Simulation summary

When Pd on the Si site in β-silicon nitride (charge state 0, total spin 1, approximate point group C1) is calculated with DFT-HSE06 (remark: the ground state is unsure), the net spin on all the N atoms is 1.10 electrons, the net spin on all the Pd atoms is 0.83 electrons and the net spin on all the Si atoms is 0.07 electrons.